DFT results

* a-InGaZnO4, O atom (bonded to 1 In, 1 Ga and 1 Zn; to 1 In, 1 Ga and 2 Zn without the defect; 2.49 Å from the defect) at an O vacancy (charge 0; the missing O was bonded to 2 Ga and 1 Zn; nearest metals In at 2.1 Å, Zn at 2.1 Å, Ga at 2.2 Å, Ga at 2.9 Å and In at 3.2 Å): LAK on r2SCAN geometries (remark: such values missed their lab check; a learned potential made the glass) ¹⁷O quadrupolar coupling constant C_Q 3.84 MHz
* amorphous indium gallium zinc oxide with an atomic ratio of In:Ga:Zn = 1:1:2, O atom (bonded to 1 Ga and 3 Zn; 3.40 Å from the defect) at an O vacancy (charge 0; the missing O was bonded to 1 In and 2 Zn; nearest metals In at 1.8 Å, Zn at 1.8 Å, Zn at 2.2 Å, Zn at 2.8 Å and In at 3.4 Å): r2SCAN (remark: such values missed their lab check; a learned potential made the glass) ¹⁷O quadrupolar coupling constant C_Q 3.15 MHz, electric-field-gradient (EFG) asymmetry η 0.80
* amorphous Ga-Zn oxide (Ga:Zn = 5:1), O atom (bonded to 3 Ga and 1 Zn; 3.19 Å from the defect) at interstitial H (charge +1; as a hydroxyl; nearest metals Ga at 2.4 Å, Zn at 2.4 Å, Ga at 2.6 Å, Ga at 3.1 Å and Ga at 3.2 Å): LAK on r2SCAN geometries (remark: such values missed their lab check; a learned potential made the glass) ¹⁷O quadrupolar coupling constant C_Q 3.65 MHz
* amorphous indium gallium zinc oxide with an atomic ratio of In:Ga:Zn = 2:1:1, O atom (bonded to 3 In and 1 Ga at 1.96 to 2.19 Å), defect-free, quenched sample 2: HSE06 on r2SCAN geometries (remark: such values missed their lab check; a learned potential made the glass; the sign means little, as η is near 1) ¹⁷O quadrupolar coupling constant C_Q -2.36 MHz
* amorphous indium gallium zinc oxide with an atomic ratio of In:Ga:Zn = 2:1:3, O atom (bonded to 1 In, 1 Ga and 2 Zn; 2.79 Å from the defect) at an O vacancy holding two H (charge 0; as two H on metals; the missing O was bonded to 1 In, 1 Ga and 2 Zn; nearest metals Ga at 1.9 Å, Zn at 2.1 Å, Zn at 2.1 Å, In at 2.4 Å and Zn at 3.3 Å): HSE06 on r2SCAN geometries (remark: such values missed their lab check; a learned potential made the glass) ¹⁷O quadrupolar coupling constant C_Q -4.43 MHz
* amorphous In-Ga-Zn oxide (In:Ga:Zn = 2:2:1), O atom (bonded to 2 In and 1 Ga at 1.84 to 2.22 Å), defect-free, quenched sample 3: LAK on r2SCAN geometries (remark: such values missed their lab check; a learned potential made the glass) ¹⁷O quadrupolar coupling constant C_Q 5.13 MHz
* amorphous indium gallium zinc oxide with an atomic ratio of In:Ga:Zn = 1:2:1, O atom (bonded to 1 In and 2 Ga; 3.85 Å from the defect) at interstitial H (charge -1; as a hydroxyl; nearest metals Ga at 2.3 Å, In at 2.4 Å, Ga at 2.6 Å, Zn at 2.6 Å and In at 2.6 Å): HSE06 on r2SCAN geometries (remark: such values missed their lab check; a learned potential made the glass; metals trap two of the electrons, and in HSE06 such forms are almost never as stable as charge +1; includes a lasting rearrangement of the glass; the sign means little, as η is near 1) ¹⁷O quadrupolar coupling constant C_Q -5.28 MHz
* amorphous indium gallium zinc oxide with an atomic ratio of In:Ga:Zn = 4:2:3, O atom (bonded to 2 In and 2 Zn; 3.51 Å from the defect) at interstitial H (charge -1; as a hydroxyl; nearest metals Zn at 2.4 Å, Zn at 2.6 Å, Ga at 2.7 Å, In at 2.8 Å and In at 2.8 Å): HSE06 on r2SCAN geometries (remark: such values missed their lab check; a learned potential made the glass; metals trap two of the electrons, and in HSE06 such forms are almost never as stable as charge +1) ¹⁷O quadrupolar coupling constant C_Q 1.65 MHz
* amorphous indium gallium zinc oxide with an atomic ratio of In:Ga:Zn = 1:3:6, O atom (bonded to 1 Ga and 3 Zn at 1.88 to 2.16 Å), defect-free, quenched sample 2: r2SCAN (remark: such values missed their lab check; a learned potential made the glass; the sign means little, as η is near 1) ¹⁷O quadrupolar coupling constant C_Q -2.08 MHz, electric-field-gradient (EFG) asymmetry η 0.94